Crystal, System, Theory, Remark, Result
reaction 3 Al(CH3)3(g) + 1/2 [RhCl3]2(g) + 3/2 H2(g) → Rh(s) + 3 Al(CH3)2Cl(g) + 3 CH4(g), -, rev-vdW-DF2, "this method missed its lab check, putting depositions too far uphill", "electronic energy change of the reaction, ΔE -7.29 eV; reaction free energy at 200 °C with each gas at 1 bar -7.44 eV; reaction free energy at 300 °C with each gas at 1 bar -7.52 eV; reaction free energy at 400 °C with each gas at 1 bar -7.59 eV"
"substrate-free Hf0.5Zr0.5O2 film with a thickness of 2 cation layers, cut parallel to the (010) plane of the polar Pca21 crystal", "P ∥ c, alternating Hf/Zr planes, 2 H2O(ads)/27 Å² on each face", one-shot HSE06 on r2SCAN+rVV10 orbitals and geometries, this method missed its lab check; sensitive to the arrangement of H; the k-mesh can miss a band edge, E_vac − E_VBM(bulk) averaged over both surfaces 7.76 eV